| Compound | Space group | Case | Theory | d_Nb–P (4 nearest P) [Å] | Longitudinal force constant Φ$_{L}$(Nb–P) for the 4 P atoms nearest to Nb [eV/Å²] |
|---|---|---|---|---|---|
| zinc-blende InP | F-43m | Nb on In's site, charge +2 | DFT-r2SCAN | 2.41 | 8.8 |